Calculated properties

wurtzite AlN in P63mc by a switching path (energies and Berry phases in r2SCAN) → ideal switching field 37.7 MV/cm